Computed values

r2SCAN predicts that orthorhombic Pt₂Ca₃Ge₂ (space group Pbcm) has a states at the Fermi level of 0.36 per eV per atom.
r2SCAN gives MnIr4Ga3 (space group Pmmm) (remark: metallic, and in good metals electrons carry most of the heat) a bulk over shear modulus of 2.48, a longitudinal sound speed of 4.88 km/s, a transverse sound speed of 2.50 km/s, a mean sound speed of 2.80 km/s, a Debye temperature of 347 K and a minimum lattice thermal conductivity of 0.95 W/(m K).
r2SCAN predicts that tetragonal AlNbFe₂ (space group P4/mmm) has an interband ε2 (3 eV) of 20 and an interband ε2 (5 eV) of 10.
r²SCAN+rVV10 gives tetragonal Sn₂BaSb₂ (space group I4/mmm) an absorption of a small sphere in water (400 to 700 nm) of 12 μm²/μm³ and an absorption of a small sphere in water (700 to 1350 nm) of 4.3 μm²/μm³.
r²SCAN+rVV10 predicts that monoclinic AgPdSb₆ (space group C2/m) has a resistivity times mean free path along worst axis of 27.0 ×10⁻¹⁶ Ω m².
r2SCAN predicts that monoclinic Al₄Ga₂Ba₃ (space group C2/m) has an absorption of a small sphere in water (400 to 700 nm) of 15 μm²/μm³ and an absorption of a small sphere in water (700 to 1350 nm) of 6.8 μm²/μm³.
r2SCAN predicts that tetragonal Ni₆FeGe (space group P4/mmm) has a shear modulus of 99.4 GPa, a Young's modulus of 258 GPa, a Poisson ratio of 0.30, a density of 9.09 g/cm³, a hydrostatic bulk modulus of 210 GPa and a universal anisotropy index of 0.54.
r2SCAN gives tetragonal In₃PtMg₁₂ (space group P4/mmm) a plasma frequency of 6.46 eV, a rms Fermi velocity of 9.45 ×10⁵ m/s, a resistivity times mean free path of 11.6 ×10⁻¹⁶ Ω m², a lowest plasma frequency of 5.90 eV, a highest plasma frequency of 6.72 eV and a resistivity times mean free path along best axis of 10.8 ×10⁻¹⁶ Ω m².